DFT results

fluorinated alpha-Al₂O₃(0001), 15.3 F/nm², top Al atom (originally bonded to 3 O and 3 F) carrying 1 Br (the surface has 1 F fewer), 1.37 nm² cell
functional: r2SCAN+rVV10
Bader charge of the Al atom: 2.58 e
outward displacement of the Al atom: 0.06 Å
length of the Al atom's shortest bond to the surface: 1.76 Å
number of the Al atom's remaining bonds to the surface: 5

AlF₃/α-AlF₃(01-12) with one AlF₃ unit added, added Al atom (originally bonded to 5 F) carrying 2 CO, 1.92 nm² cell
functional: r2SCAN+rVV10
remark: a state may be metastable
Bader charge of the Al atom: 2.61 e
total Bader charge of the ligands: 0.01 e
outward displacement of the Al atom: 0.38 Å
length of the Al atom's shortest bond to the surface: 1.76 Å
number of the Al atom's remaining bonds to the surface: 2